Computed values

Compound	Symmetry	Case	Functional	Remark	Result
tetragonal zinc thallium chloride ZnTl₂Cl₂	I4/mmm	fixed HgTl₂Cl₂ cell	PBEsol	-	calculated smallest valence-to-conduction band gap at the same k-point 2.216 eV
tetragonal W-Hg compound W₈Hg	I4/mmm	[001] axis strained uniaxially by +1.2%	HISS	-	mean density of states in a window of roughly ±0.2 eV centred on EF 0.511 states/eV per atom; energy difference ΔE with respect to the unstrained lattice 2.639 meV per atom; uniaxial normal stress (compression negative) 4.545 GPa
InBiO4	P2/c	+3% biaxial strain in the (001) plane, other dimensions held	r2SCAN	-	energy difference ΔE with respect to the unstrained lattice 22.24 meV per atom; average in-plane stress (tensile positive) 8.416 GPa
orthorhombic MgHg₄STe₄	Imm2	-	HSE06	-	ΔEf -0.5 eV atom⁻¹
tetragonal barium zirconium hafnium oxide Ba₂ZrHfO₆	P4/mmm	-	MACE-MPA-0 (machine-learned potential)	-	ΔEf -3.5 eV atom⁻¹
Hf2Mn3Ir	R-3m	-3% biaxial strain in the (11-20) plane	SevenNet-0 (machine-learned potential)	not the ground state; doubtful: it relaxed to a cell whose proportions differ from the given one's by over 8%	energy difference ΔE with respect to the unstrained lattice 17.63 meV per atom; average in-plane stress (tensile positive) -6.262 GPa
monoclinic RuPSe	P2₁/c	+2.25% equibiaxial strain in (001), other strain components zero	PBEsol	-	calculated smallest valence-to-conduction band gap at the same k-point 0.831 eV
orthorhombic Na₂PdClBr₃	Amm2	-	BLYP	-	calculated smallest valence-to-conduction band gap at the same k-point 0.703 eV
tetragonal magnesium silver tin selenide MgAg₂SnSe₄	I4̄2m	-	vdW-DF	-	calculated smallest valence-to-conduction band gap at the same k-point 0.168 eV
orthorhombic Ti-Mo-Sn compound Ti₂MoSn	Ama2	-	MACE-MPA-0 (machine-learned potential)	without LO-TO splitting	highest phonon wavenumber at q = 0 (without LO–TO splitting) 294 cm-1
hexagonal Si₃C	P6₃mc	fixed Ge₃C cell	rev-vdW-DF2	-	mean density of states in a window of roughly ±0.2 eV centred on EF 0.073 states/eV per atom
In7P6Sb	R3m	+4.5% shear strain between [1-100] and [11-20]	r2SCAN	-	lowest zone-centre optic mode frequency (negative when imaginary) 25.61 cm-1
cubic potassium palladium hydride KPd₂H	Fd3̄m	-	MACE-MPA-0 (machine-learned potential)	-	bulk modulus B0 61 GPa
orthorhombic silver indium gallium oxide Ag₂InGaO₄	Pmma	-	PBEsol	without LO-TO splitting	highest phonon wavenumber at q = 0 (without LO–TO splitting) 658 cm-1
Cd3HgZn2Se6	Cm	-	HSE06	-	average nearest-neighbor distance around Se (CN = 4) 2.600 Å
monoclinic barium tungsten oxide BaW₂O₆	C2/m	-	HSE06	without LO-TO splitting	highest phonon wavenumber at q = 0 (without LO–TO splitting) 788 cm-1